First-principles data

With r²SCAN+rVV10, we obtain for the Au1 K5 P2 (0001) surface [P63/mmc] (K-terminated, with P beneath) a tensile surface stress τ averaged over in-plane directions of 0.5 N/m.